Calculated properties

## GeMgRh₂ (No. 123)
r²SCAN results
ε″ (interband, 0.5 eV): 53
ε″ (interband, 0.75 eV): 25
ε″ (interband, 1 eV): 22
ε″ (interband, 1.25 eV): 24
ε″ (interband, 1.5 eV): 21
ε″ (interband, 2 eV): 17

## CuGa₅ (No. 65)
r²SCAN results
mean atomic volume: 17.4 Å^3/atom

## CuPaSe₄Tl₂ (No. 10)
r²SCAN+rVV10 results
d_NN(Cu–Se): 2.54 Å
d_NN(Pa–Se): 2.68 Å
d_NN(Tl–Se): 3.21 Å

## AtLaNa₂O₆ (No. 148)
r²SCAN shifted to the HSE06 gap results
direct absorption edge (α = 1 μm⁻¹): 3.08 eV
calculated energy difference ΔE (absorption onset minus band gap): 0.31 eV
direct absorption edge (α = 10 μm⁻¹): 3.42 eV
direct optical absorption coefficient α at λ = 589 nm: 0.00 per μm
photovoltaic efficiency limit of a 0.5 μm film from direct optical transitions: 3.3 %